Simulation summary

* amorphous In-Ga oxide (In:Ga = 2:1), O atom (bonded to 3 In and 1 Ga at 1.82 to 2.47 Å), defect-free, quenched sample 7: LAK on r²SCAN geometries (remark: such values missed their lab check; a learned potential made the glass) quadrupole coupling C_Q of ¹⁷O -3.32 MHz
* amorphous GaZnO_x (Ga/Zn = 2/1), O atom (bonded to 2 Ga and 1 Zn; 2.60 Å from the defect) at an O vacancy with one H 3.6 Å away (charge -1; as H on metal; the missing O was bonded to 2 Ga and 1 Zn; the metals nearest to the vacant site are Ga at 1.5 Å, Ga at 1.6 Å, Zn at 2.1 Å, Ga at 3.2 Å and Ga at 3.2 Å): LAK on r²SCAN geometries (remark: such values missed their lab check; a learned potential made the glass; metals trap two of the electrons; includes a lasting rearrangement of the glass) quadrupole coupling C_Q of ¹⁷O 5.14 MHz
* amorphous GaZnO_x (Ga/Zn = 5/1), O atom (bonded to 3 Ga at 1.82 to 1.88 Å), defect-free, quenched sample 7: LAK on r²SCAN geometries (remark: such values missed their lab check; a learned potential made the glass) quadrupole coupling C_Q of ¹⁷O 5.02 MHz
* amorphous phase of In-Ga-Zn-O with 1:3:6 cation stoichiometry, O atom (bonded to 2 Ga and 1 Zn; 2.77 Å from the defect) at an O vacancy holding one H (charge -1; as H on metal; the missing O was bonded to 4 Zn; nearest metals Zn at 1.6 Å, Zn at 1.8 Å, Zn at 1.8 Å, Zn at 2.3 Å and Zn at 3.1 Å): LAK on r²SCAN geometries (remark: such values missed their lab check; a learned potential made the glass; metals trap two of the electrons, and in HSE06 such forms are almost never as stable as charge +1) quadrupole coupling C_Q of ¹⁷O 5.03 MHz
* amorphous In-Ga-Zn oxide (In:Ga:Zn = 5:1:6), O atom (bonded to 1 In, 1 Ga and 1 Zn; to 2 In, 1 Ga and 1 Zn without the defect; 3.28 Å from the defect) at an O vacancy with one H 3.3 Å away (charge -1; as H on metal; the missing O was bonded to 2 In and 2 Zn; the metals nearest to the vacant site are In at 1.6 Å, Zn at 1.8 Å, Zn at 2.0 Å, Zn at 2.3 Å and Zn at 3.6 Å): LAK on r²SCAN geometries (remark: such values missed their lab check; a learned potential made the glass; it may ionize in a larger cell; metals trap two of the electrons, and in HSE06 such forms are almost never as stable as charge +1) quadrupole coupling C_Q of ¹⁷O 3.94 MHz
* amorphous phase of In-Ga-Zn-O with 4:2:3 cation stoichiometry, O atom (bonded to 3 In and 1 Zn; 3.97 Å from the defect) at interstitial H (charge -1; as a hydroxyl; nearest metals Zn at 2.4 Å, In at 2.7 Å, In at 2.8 Å, In at 2.8 Å and Ga at 3.4 Å): r²SCAN (remark: such values missed their lab check; a learned potential made the glass; it may ionize in a larger cell; metals trap two of the electrons, and in HSE06 such forms are almost never as stable as charge +1; includes a lasting rearrangement of the glass; the sign means little, as η is near 1) quadrupole coupling C_Q of ¹⁷O -1.68 MHz, field-gradient asymmetry η 0.94
* amorphous In-Zn oxide (In:Zn = 1:3), O atom (bonded to 2 In and 1 Zn; to 3 In and 1 Zn without the defect; 2.91 Å from the defect) at an O vacancy holding two H (charge +2; as one H on metal and a hydroxyl; the missing O was bonded to 1 In and 3 Zn; nearest metals In at 1.9 Å, Zn at 2.2 Å, Zn at 2.2 Å, Zn at 2.3 Å and In at 3.3 Å): HSE06 on r²SCAN geometries (remark: such values missed their lab check; a learned potential made the glass) quadrupole coupling C_Q of ¹⁷O -2.57 MHz
* amorphous phase of In-Ga-Zn-O with 1:4:1 cation stoichiometry, O atom (bonded to 3 Ga at 1.85 to 1.91 Å), defect-free, quenched sample 6: r²SCAN with semicore states (remark: such values missed their lab check; a learned potential made the glass) quadrupole coupling C_Q of ¹⁷O 7.12 MHz
* amorphous InZnO_x (In/Zn = 5/1), O atom (bonded to 4 In at 2.09 to 2.24 Å), defect-free, quenched sample 7: r²SCAN with semicore states (remark: such values missed their lab check; a learned potential made the glass) quadrupole coupling C_Q of ¹⁷O 3.24 MHz
* amorphous InGaO_x (In/Ga = 1/1), O atom (bonded to 4 In; 3.01 Å from the defect) at an O vacancy holding two H (charge +2; as one H on metal and a hydroxyl; the missing O was bonded to 2 In and 1 Ga; nearest metals Ga at 1.8 Å, In at 2.3 Å, In at 2.9 Å, In at 3.7 Å and Ga at 3.7 Å): HSE06 on r²SCAN geometries (remark: such values missed their lab check; a learned potential made the glass) quadrupole coupling C_Q of ¹⁷O -2.18 MHz
* amorphous InGaO_x (In/Ga = 1/5), O atom (bonded to 3 Ga; 3.00 Å from the defect) at an O vacancy (charge +2; the missing O was bonded to 3 Ga; nearest metals Ga at 1.7 Å, Ga at 2.1 Å, Ga at 2.2 Å, Ga at 2.5 Å and Ga at 3.3 Å): HSE06 on r²SCAN geometries (remark: such values missed their lab check; a learned potential made the glass) quadrupole coupling C_Q of ¹⁷O 6.12 MHz
* amorphous phase of In-Ga-Zn-O with 10:1:1 cation stoichiometry, O atom (bonded to 4 In; 3.64 Å from the defect) at an O vacancy holding two H (charge +2; as one H on metal and a hydroxyl; the missing O was bonded to 2 In and 1 Ga; nearest metals Ga at 1.8 Å, In at 2.0 Å, In at 2.3 Å, In at 3.2 Å and In at 3.5 Å): LAK on r²SCAN geometries (remark: such values missed their lab check; a learned potential made the glass) quadrupole coupling C_Q of ¹⁷O 1.56 MHz
* amorphous InZnO_x (In/Zn = 1/2), O atom (bonded to 1 In and 3 Zn; 3.94 Å from the defect) at interstitial H (charge -1; as H on metal; nearest metals In at 1.8 Å, Zn at 1.9 Å, Zn at 2.1 Å, In at 2.9 Å and In at 2.9 Å): r²SCAN (remark: such values missed their lab check; a learned potential made the glass; usually not the lowest form at this charge) quadrupole coupling C_Q of ¹⁷O 1.78 MHz, field-gradient asymmetry η 0.77
* amorphous InZnO_x (In/Zn = 2/1), O atom (bonded to 1 In and 3 Zn; 3.48 Å from the defect) at an O vacancy (charge 0; the missing O was bonded to 1 In and 2 Zn; nearest metals Zn at 1.7 Å, In at 1.8 Å, Zn at 2.4 Å, In at 3.5 Å and In at 3.5 Å): r²SCAN (remark: such values missed their lab check; a learned potential made the glass; includes a lasting rearrangement of the glass) quadrupole coupling C_Q of ¹⁷O -3.56 MHz, field-gradient asymmetry η 0.48
* a-InGaZnO<sub>4</sub> at a low density of 5.24 g/cm³, O atom (bonded to 2 In and 1 Ga; 3.10 Å from the defect) at an O vacancy with one H 2.4 Å away (charge -1; as H on metal; the missing O was bonded to 1 Ga and 2 Zn; the metals nearest to the vacant site are Zn at 1.5 Å, Ga at 1.6 Å, Zn at 1.6 Å, Zn at 3.5 Å and Ga at 3.6 Å): HSE06 on r²SCAN geometries (remark: such values missed their lab check; a learned potential made the glass; metals trap two of the electrons, and in HSE06 such forms are almost never as stable as charge +1) quadrupole coupling C_Q of ¹⁷O 5.03 MHz
* amorphous GaZnO_x (Ga/Zn = 1/1), O atom (bonded to 1 Ga and 3 Zn; 3.34 Å from the defect) at an O vacancy holding one H (charge -1; as H on metal; the missing O was bonded to 2 Ga and 1 Zn; nearest metals Zn at 1.7 Å, Ga at 1.9 Å, Zn at 2.5 Å, Zn at 3.0 Å and Ga at 3.1 Å): r²SCAN (remark: such values missed their lab check; a learned potential made the glass; metals trap two of the electrons; includes a lasting rearrangement of the glass; the sign means little, as η is near 1) quadrupole coupling C_Q of ¹⁷O -0.79 MHz, field-gradient asymmetry η 0.99
* glassy Ga<sub>2</sub>O<sub>3</sub>, O atom (bonded to 3 Ga; 3.89 Å from the defect) at interstitial H (charge -1; as a hydroxyl; nearest metals Ga at 2.4 Å, Ga at 2.5 Å, Ga at 2.7 Å, Ga at 3.3 Å and Ga at 3.3 Å): r²SCAN (remark: such values missed their lab check; a learned potential made the glass; metals trap two of the electrons; includes a lasting rearrangement of the glass) quadrupole coupling C_Q of ¹⁷O 6.56 MHz, field-gradient asymmetry η 0.37
* amorphous GaZnO_x (Ga/Zn = 1/2), O atom (bonded to 4 Zn; 2.61 Å from the defect) at interstitial H (charge -1; as H on metal; nearest metals Zn at 1.6 Å, Zn at 2.0 Å, Zn at 2.7 Å, Zn at 2.9 Å and Zn at 3.0 Å): HSE06 on r²SCAN geometries (remark: such values missed their lab check; a learned potential made the glass; usually not the lowest form at this charge; includes a lasting rearrangement of the glass) quadrupole coupling C_Q of ¹⁷O 1.59 MHz
* amorphous In-Ga-Zn oxide (In:Ga:Zn = 2:1:3), O atom (bonded to 2 In, 1 Ga and 1 Zn; 3.89 Å from the defect) at an O vacancy (charge +2; the missing O was bonded to 3 In and 1 Zn; nearest metals In at 2.1 Å, In at 2.4 Å, In at 2.7 Å, Zn at 2.8 Å and Zn at 3.4 Å): r²SCAN (remark: such values missed their lab check; a learned potential made the glass; includes a lasting rearrangement of the glass) quadrupole coupling C_Q of ¹⁷O 2.45 MHz, field-gradient asymmetry η 0.25
* amorphous In-Ga-Zn oxide (In:Ga:Zn = 2:3:1), O atom (bonded to 1 In and 2 Ga; 3.26 Å from the defect) at an O vacancy (charge +2; the missing O was bonded to 1 In, 2 Ga and 1 Zn; nearest metals Zn at 2.2 Å, Ga at 2.3 Å, Ga at 2.3 Å, In at 2.5 Å and Ga at 3.3 Å): HSE06 on r²SCAN geometries (remark: such values missed their lab check; a learned potential made the glass; includes a lasting rearrangement of the glass) quadrupole coupling C_Q of ¹⁷O 5.40 MHz
* amorphous phase of In-Ga-Zn-O with 1:1:2 cation stoichiometry, O atom (bonded to 1 In and 2 Zn; 3.63 Å from the defect) at an O vacancy (charge +2; the missing O was bonded to 2 In, 1 Ga and 1 Zn; nearest metals In at 2.3 Å, Zn at 2.5 Å, Ga at 2.8 Å, In at 2.8 Å and Ga at 3.0 Å): r²SCAN (remark: such values missed their lab check; a learned potential made the glass) quadrupole coupling C_Q of ¹⁷O 4.10 MHz, field-gradient asymmetry η 0.35
* amorphous In-Ga-Zn oxide (In:Ga:Zn = 4:1:1), O atom (bonded to 2 In and 2 Ga; 2.77 Å from the defect) at an O vacancy with one H 2.6 Å away (charge -1; as H on metal; the missing O was bonded to 3 In and 1 Zn; the metals nearest to the vacant site are Ga at 1.7 Å, In at 1.7 Å, In at 2.5 Å, In at 2.9 Å and Zn at 3.2 Å): HSE06 on r²SCAN geometries (remark: such values missed their lab check; a learned potential made the glass; metals trap two of the electrons, and in HSE06 such forms are almost never as stable as charge +1) quadrupole coupling C_Q of ¹⁷O 2.95 MHz
* amorphous InZnO_x (In/Zn = 1/1), O atom (neighbours Zn at 2.04 Å (which has 5 O), In at 2.11 Å (6 O), In at 2.18 Å (3 O), In at 2.23 Å (6 O); 3.4 Å from the defect) at an O vacancy (charge 0; the missing O was bonded to 2 In and 2 Zn; nearest metals In at 1.4 Å, Zn at 1.7 Å, In at 2.6 Å, Zn at 2.7 Å and Zn at 3.0 Å): LAK on r²SCAN geometries (remark: such values missed their lab check; a learned potential made the glass; it may ionize in a larger cell) quadrupole coupling C_Q of ¹⁷O 1.91 MHz, field-gradient asymmetry η 0.33
* amorphous In-Ga oxide (In:Ga = 1:2), O atom (bonded to 1 In and 2 Ga at 1.80 to 2.14 Å), defect-free, quenched sample 8: r²SCAN with semicore states (remark: such values missed their lab check; a learned potential made the glass) quadrupole coupling C_Q of ¹⁷O 4.75 MHz